Computed values

We ran PBEsol on ordered Nb0.5Ta0.5Si (P4/mmm) and found that its volume per atom is 16.6 A^3/atom.